First-principles data

* HfO2 in the monoclinic P21/c phase, La substituting on 3.12% of cation sites and H on 1.56% of anion sites, σ = 0, single SQS configuration, Hf31LaO63H: r2SCAN+rVV10 average dynamical charge of La, Born (transverse) 4.18 e, average dynamical charge of Hf, Born (transverse) 5.13 e, average dynamical charge of O, Born (transverse) -2.58 e, average dynamical charge of H, Born (transverse) -0.92 e